RbKPb<sub>2</sub>O<sub>3</sub> (R32)
functional: r2SCAN
theoretical bandgap energy: 2.13 eV

lautite (CuAsS) (Pnma)
functional: r2SCAN
theoretical density: 4.90 g/cm³
energy relative to the most stable decomposition products: -12 meV atom⁻¹
cohesive energy: 3.48 eV atom⁻¹
measured: CuAsS (lautite, Pna21): density 4.9 g/cm³

CsNaSb<sub>2</sub>Se<sub>4</sub> (P2/c)
functional: r2SCAN+rVV10
V/N: 32.7 Å³/atom

LiLaGeSe<sub>4</sub> (P2<sub>1</sub>)
functional: PBEsol
magnetic moment per atom: 0.00 μB/atom

CaZrMoH<sub>6</sub> (F-43m)
functional: r2SCAN
magnetic moment per atom: 0.00 μB/atom

Pd5GaI2 (I4/mmm)
functional: r2SCAN+rVV10
heat of formation: -0.34 eV atom⁻¹

CsClO<sub>3</sub> (R3m)
functional: at 0 K, r2SCAN
largest clamped electro-optic coefficient: 2.69 pm/V
constant-strain EO figure of merit n³r in the most favorable direction: 10.5 pm/V
highest ratio of constant-strain n³r to relative permittivity along the field: 1.95 pm/V

PbTe (R-3m), temperature: 600, bands: hse06, doping: 20
functional: r2SCAN's bands fitted to HSE06's (with spin-orbit coupling)
band gap (+) or band overlap (−) of the band structure used, in HSE06 with SOC: 0.10 eV

SnO (Pmc2<sub>1</sub>)
functional: r2SCAN+rVV10
remark: without LO-TO splitting
highest-frequency Γ mode without LO–TO splitting: 558 cm^-1

Ni<sub>4</sub>Ge<sub>3</sub>P<sub>9</sub> (R3)
functional: r2SCAN
heat of formation: -0.30 eV atom⁻¹

Nb<sub>2</sub>CuBe<sub>3</sub> (R-3m)
functional: a learned potential, which relaxed it where DFT didn't
V (MLIP-relaxed): 11.95 Å³/atom
MLFF formation energy at the MLFF-optimized geometry: -0.125 eV atom⁻¹
energy relative to competing phases after MLIP-only relaxation: 40 meV atom⁻¹

ThPaB<sub>4</sub>C<sub>2</sub> (Pmm2)
functional: PBEsol
magnetic moment per atom: 0.00 μB/atom

HfNiSi<sub>3</sub> (Cmmm)
functional: r2SCAN
V/N: 14.7 Å³/atom

Pd<sub>2</sub>Hg<sub>2</sub>In (P4/mbm)
functional: PET-OMAD, Reuss's bound at 300 K (on a structure that the potential relaxed and DFT didn't)
Reuss-averaged bulk modulus B<sub>R</sub> at 300 K (ML potential): 109 GPa

NaVSb<sub>2</sub> (P-6m2)
functional: PBEsol
heat of formation: -0.23 eV atom⁻¹

SrMg<sub>4</sub>Ga<sub>3</sub> (P4/mmm), wavelength: 800, thickness: 10
functional: PBEsol, for the best-conducting or the mean polarisation
remark: above a zero of ε1 at 1.40 eV that is too damped to count
lowest plasmon energy for the electric field along the most conductive direction or averaged over directions: 11.53 eV

BaThPd<sub>2</sub>P<sub>2</sub> (P6<sub>3</sub>/mmc)
functional: r2SCAN
photon-energy span of the hyperbolic band: 0.00 eV
CIE 1976 a,b chroma: 10
CIE L*: 75
red–green coordinate a*: 1
b* color value (+ yellow, − blue): 10
solar absorptance of a flat surface: 55 %

SiP (Fm-3m)
functional: isotropic Eliashberg theory in PBEsol
isotropic Eliashberg T<sub>c</sub>: 4.1 K

Sr<sub>5</sub>Hg<sub>2</sub>Si (I4/mcm)
functional: r2SCAN
maximum atomic magnetic moment μ<sub>max</sub>: 0.08 μ_B
μ_0M_s: 0.06 T
magnitude of the spin polarisation of the Fermi-level density of states: 62 %

LiNiAl<sub>5</sub> (P4/mmm)
functional: r2SCAN
magnetic moment per atom: 0.00 μB/atom

Li2Mg2O(O2)2 (P-3m1)
functional: r2SCAN+rVV10
theoretical density: 2.86 g/cm³
energy relative to the most stable decomposition products: 165 meV atom⁻¹
cohesive energy: 4.23 eV atom⁻¹

CsCeIO<sub>6</sub> (P312)
functional: r2SCAN+rVV10
magnetic moment per atom: 0.00 μB/atom

CsRaF3 (R3c)
functional: HSE06
theoretical bandgap energy: 7.02 eV

Cs<sub>4</sub>BaI<sub>6</sub> (P4/mmm)
functional: r2SCAN+rVV10
heat of formation: -1.83 eV atom⁻¹